tetragonal Nb<sub>5</sub>GaSb<sub>2</sub> [I4/mcm] by r2SCAN => volume-normalized absorption cross section of a small nanosphere in water (400–700 nm) 13 μm²/μm³, volume-normalized absorption cross section of a small nanosphere in water (700–1350 nm) 4.4 μm²/μm³
In6GaSn2 [C2/m] by r2SCAN => volume-normalized absorption cross section of a small nanosphere in water (400–700 nm) 4.3 μm²/μm³, volume-normalized absorption cross section of a small nanosphere in water (700–1350 nm) 1.2 μm²/μm³
monoclinic Cu<sub>4</sub>AuAl [C2/m] by r2SCAN => volume-normalized absorption cross section of a small nanosphere in water (400–700 nm) 26 μm²/μm³, volume-normalized absorption cross section of a small nanosphere in water (700–1350 nm) 1.6 μm²/μm³
tetragonal LaIr<sub>4</sub>Si<sub>2</sub> [P4<sub>2</sub>/mnm] by r2SCAN => volume-normalized absorption cross section of a small nanosphere in water (400–700 nm) 11 μm²/μm³, volume-normalized absorption cross section of a small nanosphere in water (700–1350 nm) 3.8 μm²/μm³
cubic KOs<sub>2</sub>O<sub>6</sub> [Fd-3m] by r2SCAN => volume-normalized absorption cross section of a small nanosphere in water (400–700 nm) 30 μm²/μm³, volume-normalized absorption cross section of a small nanosphere in water (700–1350 nm) 9.0 μm²/μm³
orthorhombic SrCaRh<sub>2</sub>In<sub>4</sub> [Amm2] by r2SCAN => volume-normalized absorption cross section of a small nanosphere in water (400–700 nm) 22 μm²/μm³, volume-normalized absorption cross section of a small nanosphere in water (700–1350 nm) 5.8 μm²/μm³
orthorhombic W<sub>2</sub>RuIr [Pmma] by r2SCAN => volume-normalized absorption cross section of a small nanosphere in water (400–700 nm) 8.9 μm²/μm³, volume-normalized absorption cross section of a small nanosphere in water (700–1350 nm) 4.5 μm²/μm³
delta-MoN [P63mc] by r2SCAN => volume-normalized absorption cross section of a small nanosphere in water (400–700 nm) 13 μm²/μm³, volume-normalized absorption cross section of a small nanosphere in water (700–1350 nm) 3.9 μm²/μm³
tetragonal ScNbRu<sub>2</sub> [P4/mmm] by r2SCAN => volume-normalized absorption cross section of a small nanosphere in water (400–700 nm) 7.9 μm²/μm³, volume-normalized absorption cross section of a small nanosphere in water (700–1350 nm) 3.6 μm²/μm³
orthorhombic AgBiSnSe<sub>4</sub> [Imma] by r2SCAN+rVV10 => volume-normalized absorption cross section of a small nanosphere in water (400–700 nm) 4.3 μm²/μm³, volume-normalized absorption cross section of a small nanosphere in water (700–1350 nm) 2.6 μm²/μm³
tetragonal BaCuSn<sub>3</sub> [I4mm] by r2SCAN => volume-normalized absorption cross section of a small nanosphere in water (400–700 nm) 13 μm²/μm³, volume-normalized absorption cross section of a small nanosphere in water (700–1350 nm) 4.1 μm²/μm³
orthorhombic Ti<sub>2</sub>RuPt [Cmcm] by r2SCAN => volume-normalized absorption cross section of a small nanosphere in water (400–700 nm) 9.0 μm²/μm³, volume-normalized absorption cross section of a small nanosphere in water (700–1350 nm) 3.4 μm²/μm³
tetragonal BaAuZn<sub>3</sub> [I4mm] by r2SCAN => volume-normalized absorption cross section of a small nanosphere in water (400–700 nm) 21 μm²/μm³, volume-normalized absorption cross section of a small nanosphere in water (700–1350 nm) 4.4 μm²/μm³
C14 Laves phase TiCr<sub>2</sub> by r2SCAN => volume-normalized absorption cross section of a small nanosphere in water (400–700 nm) 9.1 μm²/μm³, volume-normalized absorption cross section of a small nanosphere in water (700–1350 nm) 2.7 μm²/μm³
tetragonal ScMg<sub>3</sub>Pd<sub>4</sub> [P4/mmm] by r2SCAN => volume-normalized absorption cross section of a small nanosphere in water (400–700 nm) 26 μm²/μm³, volume-normalized absorption cross section of a small nanosphere in water (700–1350 nm) 4.2 μm²/μm³
NiCuGa6 [Cmmm] by r2SCAN => volume-normalized absorption cross section of a small nanosphere in water (400–700 nm) 9.3 μm²/μm³, volume-normalized absorption cross section of a small nanosphere in water (700–1350 nm) 3.4 μm²/μm³
La2Rh4PtGe3 [P-4m2] by r2SCAN => volume-normalized absorption cross section of a small nanosphere in water (400–700 nm) 18 μm²/μm³, volume-normalized absorption cross section of a small nanosphere in water (700–1350 nm) 4.9 μm²/μm³
triclinic CaAsP<sub>2</sub> [P-1] by r2SCAN => volume-normalized absorption cross section of a small nanosphere in water (400–700 nm) 6.4 μm²/μm³, volume-normalized absorption cross section of a small nanosphere in water (700–1350 nm) 1.0 μm²/μm³
Sc3Ru3SiSb2 [P-62m] by r2SCAN => volume-normalized absorption cross section of a small nanosphere in water (400–700 nm) 12 μm²/μm³, volume-normalized absorption cross section of a small nanosphere in water (700–1350 nm) 5.0 μm²/μm³
ZnNiTe [R3m] by r2SCAN+rVV10 => volume-normalized absorption cross section of a small nanosphere in water (400–700 nm) 20 μm²/μm³, volume-normalized absorption cross section of a small nanosphere in water (700–1350 nm) 7.6 μm²/μm³
tetragonal TiNbFe<sub>2</sub> [P4/mmm] by r2SCAN => volume-normalized absorption cross section of a small nanosphere in water (400–700 nm) 11 μm²/μm³, volume-normalized absorption cross section of a small nanosphere in water (700–1350 nm) 4.8 μm²/μm³
hexagonal Ba<sub>2</sub>Sr<sub>3</sub>Ga<sub>5</sub>Sn [P-6m2] by r2SCAN => volume-normalized absorption cross section of a small nanosphere in water (400–700 nm) 17 μm²/μm³, volume-normalized absorption cross section of a small nanosphere in water (700–1350 nm) 4.5 μm²/μm³
orthorhombic NbNiP [Pnma] by r2SCAN => volume-normalized absorption cross section of a small nanosphere in water (400–700 nm) 11 μm²/μm³, volume-normalized absorption cross section of a small nanosphere in water (700–1350 nm) 5.0 μm²/μm³
Zr6PdTe2 [P-62m] by r2SCAN => volume-normalized absorption cross section of a small nanosphere in water (400–700 nm) 15 μm²/μm³, volume-normalized absorption cross section of a small nanosphere in water (700–1350 nm) 4.4 μm²/μm³